Q: What does r²SCAN with HSE06 band edges give for a TaB₂/Si (100) Schottky contact (remark: this method failed its lab check)?
A: The electron barrier is 0.44 eV and the hole barrier is 0.67 eV.

Q: What does r²SCAN with HSE06 band edges give for Hf5Ge3 on Cd2SeTe(001) (remark: this method failed its lab check)?
A: The electron barrier is -0.05 eV and the hole barrier is 1.14 eV.